Calculated properties

## MoAg (P4/mmm, No. 123), biaxial ε_∥ = +2.4%, (001) plane
DFT-LDA results
volume: 15.7 Å³ per atom